crystal & space group & theory & result \\
\hline
monoclinic ScBrI$_{2}$ & C2/m & rVV10 & lowest zone-center optical phonon frequency (negative if imaginary) 34.05 1/cm \\
rhombohedral AuAlS$_{2}$ & R$\bar{3}$m & DFT (PBEsol) & elastic stiffness constant C$_{13}$ 55.58 GPa; elastic stiffness constant C$_{33}$ 352.1 GPa; elastic stiffness constant C$_{44}$ 12.48 GPa; VRH Poisson's ratio 0.342; longitudinal wave velocity of the polycrystalline aggregate 4.498 km s⁻¹; isotropic aggregate V$_{S}$ 2.204 km s⁻¹ \\